Formula & Space group & Case & Theory & Remark & Result \\
\hline
RhAl & Pm-3m, No. 221 & Rh diffusion via vacancies, self-diffusion, element-rich limits from the pure elements or the onset of spontaneous vacancy formation, other compounds neglected & RPBE on r²SCAN geometries & the same calculation in r2SCAN missed its lab check; diffusion in real samples may be far faster & activation energy of diffusion with equilibrium vacancies, Rh-rich 4.75 eV; activation energy of diffusion with equilibrium vacancies, Al-rich 3.17 eV \\
TiC & Fm-3m, No. 225 & Li diffusion via vacancies, Ti-site species + V_Ti pair, chemical-potential range cut off by elemental precipitation or spontaneous vacancies, stability against other compounds not imposed & RPBE on r²SCAN geometries & the same calculation in r2SCAN missed its lab check; a lower path may be missing; diffusion in real samples may be far faster & activation energy of diffusion with equilibrium vacancies, Ti-rich 7.39 eV; activation energy of diffusion with equilibrium vacancies, C-rich 6.89 eV \\
Ru2Al3 & I4/mmm, No. 139 & Nb diffusion via vacancies, Nb_Ru + V_Ru start, lowest-energy pair with Nb on the Al site, rich limits from the elemental phases or spontaneous vacancy formation, competing phases ignored & r2SCAN & this method missed its lab check; an upper bound; diffusion in real samples may be far faster & activation energy of diffusion with equilibrium vacancies, Ru-rich 5.56 eV; activation energy of diffusion with equilibrium vacancies, Al-rich 3.65 eV \\
Os & P63/mmc, No. 194 & Ta diffusion via vacancies, substitutional on the Os site, paired with V_Os & RPBE on r²SCAN geometries & the same calculation in r2SCAN missed its lab check on differences between solutes & diffusion activation energy at the equilibrium vacancy concentration 5.91 eV; activation energy of diffusion at a fixed vacancy concentration 2.83 eV \\
Ti3SiC2 & P63/mmc, No. 194 & Fe diffusion via vacancies, substitutional on the Si site, paired with V_Si & r2SCAN & this method missed its lab check; a lower path may be missing; diffusion in real samples may be far faster & activation energy of diffusion with equilibrium vacancies, referenced to bulk Si 2.84 eV \\
IrSi & Pnma & Na migration by the vacancy mechanism, on Si's site, paired with a vacancy of Si, axes b < a < c, rich limits set by the pure elements or spontaneous vacancies, ignoring other compounds & RPBE on r²SCAN geometries & the same calculation in r2SCAN missed its lab check; may not be converged with the cell's size; an upper bound; diffusion in real samples may be far faster & activation energy of diffusion with equilibrium vacancies, Ir-rich 2.63 eV; activation energy of diffusion with equilibrium vacancies, Si-rich 3.95 eV \\
TiSi2 & Cmcm & K migration by the vacancy mechanism, on Si's site, paired with a vacancy of Si, axes a < c < b, rich limits set by the pure elements or spontaneous vacancies, ignoring other compounds & optB86b-vdW on r²SCAN geometries & the same calculation in r2SCAN missed its lab check; diffusion in real samples may be far faster & activation energy of diffusion with equilibrium vacancies, Ti-rich 0.29 eV; activation energy of diffusion with equilibrium vacancies, Si-rich 1.14 eV \\
NbN & P-6m2 & Bi migration by the vacancy mechanism, on N's site, paired with a vacancy of N, rich limits set by the pure elements or spontaneous vacancies, ignoring other compounds & optB86b-vdW on r²SCAN geometries & the same calculation in r2SCAN missed its lab check; an upper bound; diffusion in real samples may be far faster & activation energy of diffusion with equilibrium vacancies, Nb-rich 5.25 eV; activation energy of diffusion with equilibrium vacancies, N-rich 7.92 eV \\
Ni3Si & Pm-3m & Pt migration by the vacancy mechanism, on Ni's site, paired with a vacancy of Ni, rich limits set by the pure elements or spontaneous vacancies, ignoring other compounds & r2SCAN & this method missed its lab check; an upper bound; diffusion in real samples may be far faster & activation energy of diffusion with equilibrium vacancies, Ni-rich 2.57 eV; activation energy of diffusion with equilibrium vacancies, Si-rich 1.99 eV \\
Ni2Si & Pnma, No. 62 & W diffusion via vacancies, at a Ni lattice site with a paired Ni vacancy, cell axes ordered b < a < c, rich limits bounded by the pure elements or by spontaneously forming vacancies, no competing compounds included & RPBE on r²SCAN geometries & the same calculation in r2SCAN missed its lab check; diffusion in real samples may be far faster & activation energy of diffusion with equilibrium vacancies, Ni-rich 2.63 eV; activation energy of diffusion with equilibrium vacancies, Si-rich 1.86 eV \\
Mo3Si & Pm-3n, No. 223 & Sn diffusion via vacancies, Mo-site species + V_Mo pair, chemical-potential range cut off by elemental precipitation or spontaneous vacancies, stability against other compounds not imposed & r2SCAN & this method missed its lab check; an upper bound; diffusion in real samples may be far faster & activation energy of diffusion with equilibrium vacancies, Mo-rich 4.14 eV; activation energy of diffusion with equilibrium vacancies, Si-rich 3.70 eV \\
RuTi & Pm-3m, No. 221 & Pd diffusion via vacancies, Ru-site species + V_Ru pair, chemical-potential range cut off by elemental precipitation or spontaneous vacancies, stability against other compounds not imposed & optB86b-vdW on r²SCAN geometries & the same calculation in r2SCAN missed its lab check; an upper bound; diffusion in real samples may be far faster & activation energy of diffusion with equilibrium vacancies, Ru-rich 6.46 eV; activation energy of diffusion with equilibrium vacancies, Ti-rich 4.93 eV \\
MoSi2 & I4/mmm, No. 139 & vanadium diffusion via vacancies, Mo-site species + V_Mo pair, chemical-potential range cut off by elemental precipitation or spontaneous vacancies, stability against other compounds not imposed & optB86b-vdW on r²SCAN geometries & the same calculation in r2SCAN missed its lab check; may not be converged with the cell's size; an upper bound; diffusion in real samples may be far faster & activation energy of diffusion with equilibrium vacancies, Mo-rich 9.52 eV; activation energy of diffusion with equilibrium vacancies, Si-rich 8.15 eV \\
Ti5Si3 & P63/mcm & Hf migration by the vacancy mechanism, on Ti's site, paired with a vacancy of Ti, rich limits set by the pure elements or spontaneous vacancies, ignoring other compounds & optB86b-vdW on r²SCAN geometries & the same calculation in r2SCAN missed its lab check; a structure wasn't relaxed in its final electronic state; diffusion in real samples may be far faster & activation energy of diffusion with equilibrium vacancies, Ti-rich 5.58 eV; activation energy of diffusion with equilibrium vacancies, Si-rich 4.34 eV \\
HfN & Fm-3m, No. 225 & In diffusion via vacancies, Hf-site species + V_Hf pair, chemical-potential range cut off by elemental precipitation or spontaneous vacancies, stability against other compounds not imposed & RPBE on r²SCAN geometries & the same calculation in r2SCAN missed its lab check; diffusion in real samples may be far faster & activation energy of diffusion with equilibrium vacancies, Hf-rich 4.86 eV; activation energy of diffusion with equilibrium vacancies, N-rich 4.09 eV \\
HfC & Fm-3m, No. 225 & Y diffusion via vacancies, Hf-site species + V_Hf pair, chemical-potential range cut off by elemental precipitation or spontaneous vacancies, stability against other compounds not imposed & PBEsol on r²SCAN geometries & the same calculation in r2SCAN missed its lab check; a lower path may be missing; diffusion in real samples may be far faster & activation energy of diffusion with equilibrium vacancies, Hf-rich 12.59 eV; activation energy of diffusion with equilibrium vacancies, C-rich 11.37 eV \\